## gas-phase dissociative ionization e⁻ + AlMe3(OMe2) → AlMe3 + Me2O⁺ + 2 e⁻
r²SCAN-D4//ωB97X-D3(BJ) results
remark: not checked against measurements
thermochemical threshold at 0 K: 10.30 eV

## F-loss channel forming SeF⁻ in DEA to gaseous SeF2
ωB97M-V//ωB97X-D3(BJ) results
remark: not checked against measurements
thermochemical threshold at 0 K: 1.33 eV

## gas-phase ion-pair formation e⁻ + Ru(allyl)(CO)2 → Ru(CO)2⁺ + allyl⁻ + e⁻
B2GP-PLYP-D3(BJ)//ωB97X-D3(BJ) results
remark: not checked against measurements
thermochemical threshold at 0 K: 10.45 eV

## e + Rh(NH2)3 → NH2 + Rh(NH2)2+ + 2e (dissociative ionization, gas phase)
ωB97M-V//ωB97X-D3(BJ) results
remark: not checked against measurements; a ground state's spin is unsure; spin-contaminated
thermochemical threshold at 0 K: 10.48 eV

## process InI(g) + e⁻ → In⁺(g) + I(g) + 2e⁻
PBE0-D3(BJ)//ωB97X-D3(BJ) results
remark: not checked against measurements
thermochemical threshold at 0 K: 9.06 eV

## dissociative (e,2e) reaction of gas-phase CuCl(N2) leading to neutral Cu(N2) and the Cl⁺ ion
PBE0-D3(BJ)//ωB97X-D3(BJ) results
remark: not checked against measurements; a ligand is only loosely held, with no true bond
thermochemical threshold at 0 K: 17.68 eV

## electron-impact fragmentation of Si(CF3)Cl3 gas into the cation Si(CF3)Cl2⁺ and the atomic anion Cl⁻
PBE0-D3(BJ)//ωB97X-D3(BJ) results
remark: not checked against measurements
thermochemical threshold at 0 K: 9.37 eV

## gas-phase dissociative electron attachment e⁻ + NiCp → Ni + Cp⁻
PBE0-D3(BJ)//ωB97X-D3(BJ) results
remark: not checked against measurements
thermochemical threshold at 0 K: 0.96 eV

## gas-phase dissociative electron attachment e⁻ + B(NMe2) → B⁻ + NMe2
ωB97M-V//ωB97X-D3(BJ) results
remark: not checked against measurements
thermochemical threshold at 0 K: 4.93 eV

## F⁻ production by DEA to gas-phase GeF2 with GeF as the neutral fragment
CCSD(T)//ωB97X-D3(BJ) results
remark: not checked against measurements
thermochemical threshold at 0 K: 2.32 eV

## gas-phase dissociative electron attachment e⁻ + SbH2Me → SbH2 + CH3⁻
PBE0-D3(BJ)//ωB97X-D3(BJ) results
remark: not checked against measurements
thermochemical threshold at 0 K: 2.43 eV

## gas-phase dissociative electron attachment e⁻ + ZnEt2(SMe2) → ZnEt(SMe2)⁻ (as loosely held pieces) + C2H5
B2GP-PLYP-D3(BJ)//ωB97X-D3(BJ) results
remark: not checked against measurements
thermochemical threshold at 0 K: 2.08 eV